Simulation summary

an adlayer of CO on Co/Si-terminated CoSi(100), 1.17 nm² cell | RPBE//rev-vdW-DF2 (remark: not checked against measurements) | adsorption energy per adsorbate averaged over the adlayer, 11.9 per square nanometre, negative if bound: -0.51 eV
aqueous [TaO(C₂H₄NO₂)(OH)₂(H₂O)] complex, distorted octahedral, singlet, ligand bound by 1 amine N and 1 carboxyl O; ligand, in any protonation state: glycinate | B3LYP-D4/C-PCM with no outer waters | d(Ta–O_carboxyl): 2.087 Å | d(Ta–N_amine): 2.307 Å | length of the terminal Ta–oxo bond: 1.765 Å | Ta–O(hydroxide) bond distance: 1.954 Å | bond length R(Ta–OH₂): 2.415 Å